Simulation summary

compound & space group & theory & plasma frequency ω$_{p}$ [eV] & Fermi-surface rms average of v$_{F}$ [×10⁵ m/s] & resistivity–mean free path product (ρλ) [×10⁻¹⁶ Ω m²] & ω$_{p}$,min [eV] & largest principal plasma frequency [eV] & resistivity scaling figure of merit ρλ for the best axis [×10⁻¹⁶ Ω m²] \\
\hline
Mg$_{10}$ZnIn$_{6}$ & P-31m & DFT (r2SCAN) & 5.74 & 8.42 & 13.4 & 5.57 & 6.06 & 12.3 \\